AM05 predicts that a neutral Ga_i center in monoclinic GaAl2P2Sb (Cm, No. 8) (54-atom cell, from the pure elements) (remark: doubtful: it includes the strain energy of another functional's geometry) has a formation energy of 2.24 eV.